r2SCAN meta-GGA run on WCr7 in R-3m, #166 finished: ΔHf = 0.08 eV/atom